Formula & Symmetry & Method & Remark & Result \\
\hline
cubic ZrO2 (110)/half-Heusler NbFeSb (110) heterointerface & - & r²SCAN+rVV10 with HSE06 band edges & - & hole barrier from ZrO2 into NbFeSb -3.18 eV; electron barrier from NbFeSb into ZrO2 0.555 eV \\
Ti5Si3 on Ge(111) & - & r²SCAN with HSE06 band edges & - & n-type Schottky barrier 0.532 eV; p-type Schottky barrier 0.121 eV \\
tetragonal Ba2ZrO4 (001)/cubic NbRuSb (110) heterointerface & - & r²SCAN+rVV10 with HSE06 band edges & - & hole barrier from Ba2ZrO4 into NbRuSb -3.87 eV; electron barrier from NbRuSb into Ba2ZrO4 -0.255 eV \\
P-31c Ti3O(0001) on P-3m1 La2O3(0001) & - & r²SCAN+rVV10 & this method failed a lab check: work of separation & work of separation 2.18 J m-2 \\
hexagonal PdTe (10-10) on a tetragonal PbTiO3 (100) substrate & - & r²SCAN+rVV10 with HSE06 band edges & this method failed a lab check: a barrier's change between two metals on one substrate & n-type Schottky barrier 1.78 eV; p-type Schottky barrier 1.08 eV \\
PtTe2/MoxW1−xSe2 (x = 0.5) heterobilayer & - & HSE06 with r²SCAN's spin-orbit shift & - & calculated band gap of Mo0.5W0.5Se2 1.76 eV; calculated band gap of PtTe2 0.646 eV \\
Im-3m W(110) on Pnma Bi2S3(100) & - & r²SCAN+rVV10 & - & shortest nearest-neighbor distance across the interface 2.36 Å; interfacial dipole -0.177 eV \\
monoclinic Cu2SnS3 (010)/monoclinic Y2SiO5 (20-1) heterointerface & - & r²SCAN+rVV10 with HSE06 band edges & - & hole barrier from Cu2SnS3 into Y2SiO5 3.55 eV; electron barrier from Y2SiO5 into Cu2SnS3 -2.41 eV \\
β-Al1.5In0.5O3/β-Al0.25In0.25Ga1.5O3 on β-Ga2O3(001) & - & a dielectric-dependent hybrid+SOC & this method failed a lab check: barrier for holes & hole barrier from β-Al1.5In0.5O3 into β-Al0.25In0.25Ga1.5O3 -0.262 eV \\
orthorhombic SiSe2 (110) on an orthorhombic Sr3P4 (110) substrate & - & r²SCAN+rVV10 & - & work of separation 0.405 J m-2; shortest nearest-neighbor distance across the interface 3.23 Å; interfacial dipole 0.322 eV \\
Pt3Sn (111)/ZrS2 monolayer junction & - & r²SCAN+rVV10 with HSE06 band edges & this method failed a lab check: a barrier's change between two contacts, against spectra & n-type Schottky barrier 0.475 eV; p-type Schottky barrier 1.51 eV \\
hexagonal Hf (10-10) on a wurtz-stannite Cu2ZnSiS4 (110) substrate & - & r²SCAN+rVV10 & this method failed a lab check: work of separation & work of separation 2.24 J m-2 \\
KAuGa & P213 & DFT-r2SCAN & - & volume 28.3 Å^3/atom \\
β-Ga2O3/β-(AlxGa1−x)2O3 (x = 0.625), strained to β-Al0.5Ga1.5O3 (010) & - & a dielectric-dependent hybrid+SOC & this method failed a lab check: barrier for holes & hole barrier from β-Ga2O3 into β-Al1.25Ga0.75O3 0.0414 eV \\
orthorhombic YF3 (101) on a fluorite CaF2 (111) substrate & - & r²SCAN+rVV10 & - & work of separation 0.816 J m-2; shortest nearest-neighbor distance across the interface 2.21 Å; interfacial dipole 0.553 eV \\
cubic LuNiSb (110) on a hexagonal BN (0001) substrate & - & r²SCAN+rVV10 & - & work of separation 0.393 J m-2; shortest nearest-neighbor distance across the interface 2.96 Å; interfacial dipole 0.925 eV \\